1. hexagonal Ga3NiY3Ge2 [P-62m, #189]: r²SCAN mean interband ε2 from 800 to 2500 nm 21
2. rhombohedral AgPt2Ir [R-3m, #166]: r²SCAN mean interband ε2 from 800 to 2500 nm 80
3. HgAsP [P-1]: r2SCAN+rVV10 mean interband ε2 from 800 to 2500 nm 16
4. rhombohedral Zn2Au4CuSr [R-3m, #166]: r²SCAN mean interband ε2 from 800 to 2500 nm 38
5. rhombohedral Mn3VHf2 [R-3m, #166]: r²SCAN mean interband ε2 from 800 to 2500 nm 38
6. hexagonal Ta3B2P [P63/mmc, #194]: r²SCAN mean interband ε2 from 800 to 2500 nm 37
7. Sc4BiP2 [Cmcm]: r²SCAN mean interband ε2 from 800 to 2500 nm 14
8. tetragonal BiAgPd14 [P4/mmm, #123]: r²SCAN mean interband ε2 from 800 to 2500 nm 60
9. tetragonal ZnAu2Pt [P4mm, #99]: r²SCAN mean interband ε2 from 800 to 2500 nm 28
10. orthorhombic ScY3Si2 [Immm, #71]: r²SCAN mean interband ε2 from 800 to 2500 nm 17
11. tetragonal AgPd2Ni [P4/mmm, #123]: r²SCAN mean interband ε2 from 800 to 2500 nm 47
12. Zr4NiBi2 [I4/mcm]: r²SCAN mean interband ε2 from 800 to 2500 nm 37
13. orthorhombic SnGa2Pd8 [Immm, #71]: r²SCAN mean interband ε2 from 800 to 2500 nm 33
14. tetragonal Ru4Hf3Mg [P4/mmm, #123]: r²SCAN mean interband ε2 from 800 to 2500 nm 13
15. trigonal Zr10Ge6C [P-31m, #162]: r²SCAN mean interband ε2 from 800 to 2500 nm 26
16. orthorhombic Al3ZnIr4 [Pmmm, #47]: r²SCAN mean interband ε2 from 800 to 2500 nm 16
17. tetragonal SnRuSc2C [P4/mmm, #123]: r²SCAN mean interband ε2 from 800 to 2500 nm 24
18. orthorhombic Al4NiZr [Cmcm, #63]: r²SCAN mean interband ε2 from 800 to 2500 nm 41
19. tetragonal Sn2Co4ScGe4 [I-42m, #121]: r²SCAN mean interband ε2 from 800 to 2500 nm 15
20. hexagonal RhZrSi [P-62m, #189]: r²SCAN mean interband ε2 from 800 to 2500 nm 28
21. L10 PtPd [P4/mmm, #123]: r²SCAN mean interband ε2 from 800 to 2500 nm 52
22. monoclinic Ga3Ni2Sc2 [C2/m, #12]: r²SCAN mean interband ε2 from 800 to 2500 nm 36
23. orthorhombic Au3Pd3Mg2 [Pmmm, #47]: r²SCAN mean interband ε2 from 800 to 2500 nm 29
24. orthorhombic Co5Mn [Cmmm, #65]: r²SCAN mean interband ε2 from 800 to 2500 nm 25